Computed values

cluster of 5 Ta atoms on graphene, not reacted with the substrate | r²SCAN+rVV10 (remark: this method missed its lab check) | energy of the heaped or upright form less the flat-lying form: -2.35 eV
copper cluster (n = 4) on a bare TiC(100) substrate, not reacted with the substrate | r²SCAN+rVV10 (remark: this method missed its lab check) | energy of the heaped or upright form less the flat-lying form: 0.51 eV
nickel cluster (n = 5) on a bare TiN(100) substrate, not reacted with the substrate | RPBE (remark: the same calculation in r2SCAN+rVV10 missed its lab check) | energy of the heaped or upright form less the flat-lying form: -0.80 eV
a 6-atom Al cluster on Si(111), with one CH3 on each top Si atom, unreacted with the surface | HSE06+D3(BJ)//r²SCAN+rVV10 (remark: the same calculation in r2SCAN+rVV10 missed its lab check) | energy of the heaped or upright form less the flat-lying form: -0.75 eV
Ni_5 on monolayer h-BN, not reacted with the substrate | r²SCAN+rVV10 (remark: this method missed its lab check) | energy of the heaped or upright form less the flat-lying form: -1.59 eV
tin cluster (n = 6) on a bare MgO(100) substrate, not reacted with the substrate | rev-vdW-DF2 (remark: the same calculation in r2SCAN+rVV10 missed its lab check; the flat form isn't level) | energy of the heaped or upright form less the flat-lying form: -0.92 eV
Ag cluster with 4 atoms on Ag(111), not reacted with the substrate | PBEsol (remark: the same calculation in r2SCAN+rVV10 missed its lab check) | energy of the heaped or upright form less the flat-lying form: 0.50 eV
Al_3 on single-layer WS2, not reacted with the substrate | rev-vdW-DF2 (remark: the same calculation in r2SCAN+rVV10 missed its lab check; the program warned about an electronic state) | energy of the heaped or upright form less the flat-lying form: 0.28 eV
6-atom Al cluster on the Co(0001) surface, not reacted with the substrate | RPBE (remark: the same calculation in r2SCAN+rVV10 missed its lab check; a larger cell may hold a lower, longer shape) | energy of the heaped or upright form less the flat-lying form: 1.99 eV
6-atom Cu cluster on α-cristobalite SiO2(101) at 4.9 Cl nm⁻², not reacted with the substrate | r²SCAN+rVV10 (remark: this method missed its lab check; the flat form isn't level) | energy of the heaped or upright form less the flat-lying form: -0.72 eV
copper cluster (n = 6) on a bare GaAs(110) substrate, not reacted with the substrate | r²SCAN+rVV10 (remark: this method missed its lab check; an atom lies within the surface; a larger cell may hold a lower, longer shape; rests on an intact structure that is metastable against reacting with the surface; the flat form isn't level) | energy of the heaped or upright form less the flat-lying form: -0.25 eV
5-atom Ni cluster on the Al(111) surface, not reacted with the substrate | r²SCAN+rVV10 (remark: this method missed its lab check; rests on an intact structure that is metastable against reacting with the surface) | energy of the heaped or upright form less the flat-lying form: 1.35 eV
3-atom Au cluster on the Ru(0001) surface, not reacted with the substrate | r²SCAN+rVV10 (remark: this method missed its lab check; the program warned about an electronic state) | energy of the heaped or upright form less the flat-lying form: 1.21 eV
tantalum cluster (n = 4) on a bare AlN(10-10) substrate, not reacted with the substrate | PBEsol (remark: the same calculation in r2SCAN+rVV10 missed its lab check; the flat form isn't level) | energy of the heaped or upright form less the flat-lying form: 0.92 eV
Cu_6 cluster on the bare (0001) surface of θ-TaN with Ta as the outermost layer, not reacted with the substrate | PBEsol (remark: the same calculation in r2SCAN+rVV10 missed its lab check; a larger cell may hold a lower, longer shape) | energy of the heaped or upright form less the flat-lying form: 1.35 eV
a 4-atom Mo cluster on bare tetragonal W2N(001), of the β-Mo2N type, unreacted with the surface | r²SCAN+rVV10 (remark: this method missed its lab check; rests on an intact structure that is metastable against reacting with the surface; the slab's magnetism may be an artefact; the surface is metastable, as it has a lower form) | energy of the heaped or upright form less the flat-lying form: 1.70 eV